Computed values

* fluorine substituting for oxygen in amorphous InGaZnO4 with a low density of 5.24 g/cm³, O site, original bond lengths 1.82 Å (Ga), 1.90 Å (Zn), 2.11 Å (In): HSE06 (relaxed in HSE06) (remark: a learned potential made the glass; not checked against measurements; one site in one model) (+1/-1) thermodynamic transition level below the conduction band edge -0.19 eV